First-principles data

one-shot HSE06 on r²SCAN+rVV10 orbitals and geometries run on free-standing HfO2 slab (parent phase: polar orthorhombic Pca21, orientation: (011), cation layers: 6), polar c axis, 37 Å² surface cell with 3 H2O adsorbed per face and 1 H⁺ moved from the P+ face to the P− face (remark: not checked against measurements; the bare film is only metastable) finished: total adsorption energy E_ads of H2O per cell, referenced to the clean film (negative = exothermic) = -8.702 eV